## β-Si₃N₄(0001) surface with 6.0 Cl atoms and 6.0 NH groups per nm², etch step (*N)2(*NH)SiCl + HF(g) + HF(g) → (*N)(*NH)SiClF + *NH + HF(g) (HF breaking the Si-N back bond (to *N), with a second HF as the proton's relay), in-plane cell area of 1.50 nm²
r²SCAN+rVV10 results
remark: the saddle covers only a later part of the step; charges from the smooth valence density
q_Bader(reacting N) at the TS: -1.99 e
q_Bader(reacting Si) at the TS: 3.07 e

## 2×2-reconstructed InN(0001) surface with N adatoms and H coverage, reaction CH3(g) + H* → CH4(g) (abstraction by a radical) at a surface N adatom, surface supercell of 1.30 nm²
r²SCAN+rVV10 results
q_Bader of the reacting N atom at the TS: -1.20 e
q_Bader of the reacting H atom at the TS: 0.27 e
q_Bader of the reacting C atom at the TS: -0.12 e

## GaN(0001) with every outermost Ga singly capped (NH₂:NH₃ = 3:1), etch step *Ga + *NH2 + HCl(g) → *Ga-Cl + NH3(g) (HCl turning NH2 into NH3), cell area 1.05 nm²
r²SCAN+rVV10 results
remark: the polar slab has an unscreened field; the saddle covers only a later part of the step; the saddle may be that of another motion
net Bader charge on the reacting N atom at the saddle point: -1.27 e
net Bader charge on the reacting Cl atom at the saddle point: -0.80 e
net Bader charge on the reacting H atom at the saddle point: 0.47 e